DFT results

Calculations on P substituting for S (next to 1 Nb and 2 Ta) in TaNb2WS8 (Pmm2) (1 in 16) with r²SCAN+SOC yield a density of states within about 0.4 eV of the Fermi energy of 0.495 states/eV per atom.
With HSE06 hybrid DFT, we obtain for Ru at the vanadium position (7-fold site) in V5S4 (vanadium sulfide) (I4/m, No. 87) (10% Ru doping) a density of states within about 0.4 eV of the Fermi energy of 0.391 states/eV per atom.
Calculations on the Zr-Rh-Zn compound Zr5RhZn4 (P4/mmm, No. 123) with DFT (PBEsol) yield a density of states within about 0.4 eV of the Fermi energy of 0.597 states/eV per atom.
With vdW-DF3-opt1, we obtain for cupric oxide (P4_2/mmc, No. 131) a density of states within about 0.4 eV of the Fermi energy of 0.570 states/eV per atom.
With HSE06 hybrid DFT, we obtain for Ge substituting for Al (next to 12 Sc) in Sc5Al3 (C2/m) (1 in 12) a density of states within about 0.4 eV of the Fermi energy of 0.662 states/eV per atom.
With N12, we obtain for a neutral Pd vacancy (10-fold site) in Pd6Sn2P (P31m) (27-atom cell) a density of states within about 0.4 eV of the Fermi energy of 0.307 states/eV per atom.
Calculations on CoPt3Ni2Al6 (C2/m) with DFT (PBEsol) (remark: not the ground state) yield a density of states within about 0.4 eV of the Fermi energy of 0.437 states/eV per atom, a spin polarisation in the vicinity of the Fermi level of -9.26 % and a highest spin moment of any atom of 0.768 μB.
Calculations on the Zr-Pt-Zn compound ZrPt6Zn5 (C2/m, No. 12) with HISS yield a density of states within about 0.4 eV of the Fermi energy of 0.184 states/eV per atom.
With rVV10, we obtain for Cl substituting for S in LaCu2Bi2S2O4 (C2/m) (1 in 8) (remark: doubtful: it relaxed to a cell whose proportions differ from the given one's by over 8%) a density of states within about 0.4 eV of the Fermi energy of 0.298 states/eV per atom.
Calculations on S substituting for Se in Ni3Bi2Se2 (I213) (1 in 8) with optB88-vdW yield a density of states within about 0.4 eV of the Fermi energy of 0.344 states/eV per atom.
With OFR2, we obtain for a neutral missing Fe atom (10-fold site) in HfFe5B2 (hafnium iron boride) (Immm, No. 71) (calculated in a cell of 24 atoms) a density of states within about 0.4 eV of the Fermi energy of 0.590 states/eV per atom, a spin polarisation in the vicinity of the Fermi level of -8.55 %, a net spin magnetisation per cell of 26.36 μB and a highest spin moment of any atom of 2.087 μB.
With HISS, we obtain for MgSc5N6 (magnesium scandium nitride) (C2/m, No. 12) a density of states within about 0.4 eV of the Fermi energy of 0.268 states/eV per atom.
Calculations on a sheet of Nb2TiSe6 with r²SCAN+rVV10 yield a density of states within about 0.4 eV of the Fermi energy of 0.528 states/eV per atom.
Calculations on Ge at the Ga position in Zr-Pt-Ga-Al compound Zr2Pt2GaAl (P-6m2, No. 187) (1 out of 6) with r2SCAN meta-GGA yield a density of states within about 0.4 eV of the Fermi energy of 0.608 states/eV per atom.
Calculations on neutral Hf on the Zr site in HfZrGe2As2 (P4mm, No. 99) (calculated in a cell of 24 atoms) with r²SCAN+rVV10 yield a density of states within about 0.4 eV of the Fermi energy of 0.306 states/eV per atom.
With DFT (PBEsol), we obtain for Se at the S position in Ti5As2S (Pbam, No. 55) (1 out of 4) a density of states within about 0.4 eV of the Fermi energy of 0.768 states/eV per atom.
Calculations on Cr at the Sn position in Ir-Sn compound IrSn2 (Fm-3m, No. 225) (1 out of 16) with HSE06 hybrid DFT yield a density of states within about 0.4 eV of the Fermi energy of 0.367 states/eV per atom, a spin polarisation in the vicinity of the Fermi level of 5.37 %, a net spin magnetisation per cell of 2.903 μB and a highest spin moment of any atom of 3.742 μB.
With DFT (PBEsol), we obtain for Co at the Ni position (site 4 of 4) in Pt2Ni12Si7 (platinum nickel silicide) (P-6, No. 174) (8.33% Co doping) a density of states within about 0.4 eV of the Fermi energy of 0.507 states/eV per atom, a spin polarisation in the vicinity of the Fermi level of -2.13 %, a net spin magnetisation per cell of 0.332 μB and a highest spin moment of any atom of 0.406 μB.
With DFT-LDA, we obtain for A15 V3Pd (Pm-3n, No. 223) a density of states within about 0.4 eV of the Fermi energy of 1.364 states/eV per atom.
Calculations on a neutral missing Zr atom in Zr-Ru compound Zr4Ru (I4/m, No. 87) (calculated in a cell of 25 atoms) with r²SCAN+rVV10 yield a density of states within about 0.4 eV of the Fermi energy of 0.983 states/eV per atom.
With AM05, we obtain for the Fe-Pt-Pd-Ni compound Fe5Pt2PdNi2 (P4mm, No. 99) a density of states within about 0.4 eV of the Fermi energy of 0.878 states/eV per atom, a spin polarisation in the vicinity of the Fermi level of -55.57 % and a highest spin moment of any atom of 2.944 μB.
Calculations on Pd2SnSe3 (palladium tin selenide) (P-3, No. 147) with r²SCAN+D3(BJ)-ATM yield a density of states within about 0.4 eV of the Fermi energy of 0.485 states/eV per atom.
Calculations on a neutral missing Pd atom (site 2 of 5) in Hf-Pd-Al compound HfPd14Al (P4/mmm, No. 123) (calculated in a cell of 32 atoms) with DFT (PBEsol) yield a density of states within about 0.4 eV of the Fermi energy of 1.009 states/eV per atom.
With SG4, we obtain for B at the C position (next to 6 Ti) in Ti3TaAl2C2 (titanium tantalum aluminum carbide) (P3m1, No. 156) (25% B doping) a density of states within about 0.4 eV of the Fermi energy of 0.479 states/eV per atom.
With HSE03, we obtain for YPdAu4 (R3m) a density of states within about 0.4 eV of the Fermi energy of 0.393 states/eV per atom.
Calculations on Sc substituting for Nb in Hf2NbC3 (P-3m1) (1 in 4) with r2SCAN meta-GGA yield a density of states within about 0.4 eV of the Fermi energy of 0.183 states/eV per atom.
Calculations on Zr3Ti3GeSi2 (P31m, No. 157) with HSE12s yield a density of states within about 0.4 eV of the Fermi energy of 0.511 states/eV per atom.
With r²SCAN+D3(BJ)-ATM, we obtain for a neutral missing Y atom (6-fold site) in Y3Zr2N4 (yttrium zirconium nitride) (P-3m1, No. 164) (calculated in a cell of 36 atoms) a density of states within about 0.4 eV of the Fermi energy of 0.440 states/eV per atom.
Calculations on NpGe3 (neptunium germanide) (P4/mmm, No. 123) with LDA+U yield a density of states within about 0.4 eV of the Fermi energy of 0.492 states/eV per atom and a highest spin moment of any atom of 3.712 μB.
With HSE06 hybrid DFT, we obtain for the Ba-Sr-Ca compound BaSr4Ca8 (C2/m, No. 12) a density of states within about 0.4 eV of the Fermi energy of 0.966 states/eV per atom.
With WC, we obtain for P at the As position (site 1 of 2) in In5N2As3 (Imm2, No. 44) (1 out of 9) a density of states within about 0.4 eV of the Fermi energy of 0.061 states/eV per atom.
With DFT (PBEsol), we obtain for a neutral Mg-on-P antisite in SrMgPd5P2 (P4/mmm) (36-atom cell) a density of states within about 0.4 eV of the Fermi energy of 0.357 states/eV per atom.